Calculated properties

* Pt<sub>3</sub>NiHf<sub>4</sub> (space group Pm): DFT-r2SCAN bulk modulus K 182 GPa
* V<sub>3</sub>Nb<sub>3</sub>Sb<sub>2</sub> (space group Pmm2): DFT-r2SCAN average Bader charge of Nb 0.34 e, average Bader charge of V 0.47 e, average Bader charge of Sb -1.22 e